{"formula": "O5 P1 Ta1", "sg": "P4/nmm", "case": "neutral vacant tantalum site, supercell of 28 atoms", "xc": "r2SCAN-L", "remark": "doubtful: differences from other cells or methods may come from unequal k-meshes, smearings or other settings", "maximum local spin moment [μB]": 1.513}
{"formula": "Au1 Ge1 La1 Zn2", "sg": "I4mm", "case": "platinum replacing gold, 1/5 substitution", "xc": "rMS-RPBEl", "N(E) within ~0.4 eV of EF [states/eV per atom]": 0.383}